Computed values

Calculations on Ra2YAsO6 (space group Fm-3m) with r2SCAN meta-GGA yield a shear modulus (Hill average) of 88.96 GPa, a Young's modulus (Hill average) of 222.1 GPa, a Poisson's ratio (Hill average) of 0.248, a longitudinal speed of sound in a polycrystal of 5.671 km/s and a transverse speed of sound in a polycrystal of 3.281 km/s.

With MACE-MPA-0 (machine-learned potential), we obtain for Pd3Ag2Sn (space group P2/m) a volume of 17.0 Å³ per atom.

Calculations on Mo2SSe2Te (space group R3m) (-1.2% biaxial strain in the (0001) plane) with DFT-LDA yield a calculated smallest direct gap of 0.882 eV.

Calculations on Mg3Y3PdSi2 (space group P-62m) with PET-OMat-S (machine-learned potential) yield a volume of 21.5 Å³ per atom.